DFT results

| Compound | Space group | System | Functional | Result |
|---|---|---|---|---|
| TeI2 | P42/mnm | - | LDA | calculated band gap 0.65 eV |
| Pb4S3Se | Cmmm | biaxial ε_∥ = -1.5%, (001) plane | HSE06 | calculated minimum direct energy gap 0.845 eV |